DFT results

crystal & space group & method & result \\
\hline
MnRhTe4 & P2/m & r2SCAN+rVV10 & magnitude of the Mn spin magnetic moment with spin-orbit coupling 3.63 Bohr magnetons \\
KHg2UCl6 & Fm-3m & r2SCAN+U & magnitude of the U spin magnetic moment with spin-orbit coupling 1.02 Bohr magnetons; net spin magnetisation including spin-orbit coupling 0.93 μB per formula unit \\